* hexagonal Ti4C2PSe [No. 187]: r2SCAN meta-GGA cell length a 3.227 Å, c 11.54 Å
* orthorhombic Mo2S3Se [No. 26], nanosheet, N = 4 layers: HSE06+D3 cleavage energy 0.41 J m⁻²
* triclinic W3TaS3Se5 [No. 1]: r2SCAN+D3(BJ) density of states N(E) averaged over approximately E_F ± 0.4 eV 0.280 states/eV per atom
* orthorhombic TiZr2Pb3O9 [No. 38], Ta on the Zr site, 1 of 4 replaced: r2SCAN+rVV10 (remark: doubtful: it includes the strain energy of another functional's geometry) substitutional energy 1.95 eV